First-principles data

r2SCAN+U gives Mo3Ni2O8 (space group P63mc, No. 186) a highest phonon frequency ω_max of 837 cm⁻¹, an average phonon wavenumber of 396 cm⁻¹, a Debye temperature θD from the average phonon frequency of 760 K, a widest phononic band gap of 73 cm⁻¹, a zero-point vibrational energy of 73.7 meV/atom and a constant-volume specific heat (Cv, 298 K) of 0.444 kJ/(kg K).

r2SCAN meta-GGA predicts that SnTiMg2O6 (space group R3, No. 146) has a highest phonon frequency ω_max of 772 cm⁻¹, a frequency of the uppermost LO branch as q → 0 of 772 cm⁻¹, an average phonon wavenumber of 390 cm⁻¹, a Debye temperature θD from the average phonon frequency of 749 K, a widest phononic band gap of 80 cm⁻¹ and a zero-point vibrational energy of 72.6 meV/atom.

r2SCAN meta-GGA predicts that GaZn2CuSe4 (space group R3m, No. 160) has a highest phonon frequency ω_max of 259 cm⁻¹, an average phonon wavenumber of 143 cm⁻¹, a Debye temperature θD from the average phonon frequency of 274 K, a widest phononic band gap of 0 cm⁻¹, a zero-point vibrational energy of 26.5 meV/atom and a constant-volume specific heat (Cv, 298 K) of 0.328 kJ/(kg K).

r2SCAN+rVV10 gives ZnMg4Se5 (space group R3m, No. 160) a highest phonon frequency ω_max of 348 cm⁻¹, a frequency of the uppermost LO branch as q → 0 of 348 cm⁻¹, an average phonon wavenumber of 186 cm⁻¹, a Debye temperature θD from the average phonon frequency of 356 K, a widest phononic band gap of 48 cm⁻¹ and a zero-point vibrational energy of 34.6 meV/atom.

r2SCAN meta-GGA predicts that ErCu4Ag (space group F-43m) has a highest phonon frequency ω_max of 288 cm⁻¹, an average phonon wavenumber of 143 cm⁻¹, a Debye temperature θD from the average phonon frequency of 273 K, a widest phononic band gap of 0 cm⁻¹, a zero-point vibrational energy of 26.5 meV/atom and a constant-volume specific heat (Cv, 298 K) of 0.271 kJ/(kg K).

r2SCAN+rVV10 gives PtMn2S6 (space group C2/m, No. 12) a highest phonon frequency ω_max of 380 cm⁻¹, an average phonon wavenumber of 248 cm⁻¹, a Debye temperature θD from the average phonon frequency of 475 K, a widest phononic band gap of 32 cm⁻¹, a zero-point vibrational energy of 46.1 meV/atom and a constant-volume specific heat (Cv, 298 K) of 0.396 kJ/(kg K).

r2SCAN meta-GGA predicts that TiCu4Se4 (space group I-42m, No. 121) has a highest phonon frequency ω_max of 341 cm⁻¹, a frequency of the uppermost LO branch as q → 0 of 339 cm⁻¹, an average phonon wavenumber of 158 cm⁻¹, a Debye temperature θD from the average phonon frequency of 304 K, a widest phononic band gap of 87 cm⁻¹ and a zero-point vibrational energy of 29.4 meV/atom.

r2SCAN meta-GGA predicts that Zr3V3C (space group Fd-3m) has a highest phonon frequency ω_max of 560 cm⁻¹, an average phonon wavenumber of 211 cm⁻¹, a Debye temperature θD from the average phonon frequency of 405 K, a widest phononic band gap of 190 cm⁻¹, a zero-point vibrational energy of 39.2 meV/atom and a constant-volume specific heat (Cv, 298 K) of 0.359 kJ/(kg K).